DFT results

When MgTiMo(PO4)3 [No. 161] is calculated with r2SCAN+U, the bulk modulus is 129 GPa. We ran DFT (r2SCAN) on SrIr2GaGe [No. 129] and found that its bulk modulus is 135 GPa.